Calculated properties

compound  space group  case  theory  result
AgAu₅  P4/mmm, #123  -  optB86b-vdW  average DOS within approximately ±0.4 eV of the Fermi level 0.300 states/eV per atom
Hg₃Cd₄Se₂Te₅  P1, #1  neutral tellurium monovacancy (site 5 of 5), 28-atom supercell, elemental reference states  PET-OMat-S (machine-learned potential)  formation energy E_f 1.20 eV
NaHS  Pmc2₁, #26  -  TASK  strong-absorption edge at α = 10 × 10⁴ cm⁻¹ 7.704 eV; power reflection coefficient at 589 nm 4.252 %; index of refraction at 589 nm 1.520; 589 nm extinction coefficient 0.000; index of refraction at 193 nm 1.766; 193 nm extinction coefficient 0.014
ordered Hf₀.₂₅Zr₀.₇₅SeTe  Cm, #8  -  r2SCAN+D3(BJ)  average DOS within approximately ±0.4 eV of the Fermi level 0.179 states/eV per atom